Calculated properties

[HSE] TaHfLuO6 in Pmn21, no. 31: computed band gap = 5.15 eV
[r²SCAN] Zn3Cs2N2S in P21, no. 4: computed band gap = 0.60 eV
[HSE] PdK2Sb2 in Cmcm, no. 63: computed band gap = 0.00 eV
[r²SCAN] RhMn2Ge2 in Pmma, no. 51: computed band gap = 0.00 eV
[GGA-PBE] AuBa2P2 in C2/m, no. 12: computed band gap = 0.00 eV
[r²SCAN] CsNpO4 in P21/c: computed band gap = 1.31 eV
[r²SCAN] Rb2Ba2O6 in I213, no. 199: computed band gap = 3.54 eV
[GW (G₀W₀@r²SCAN)] LuRbSe2 in R-3m, no. 166: computed band gap = 3.55 eV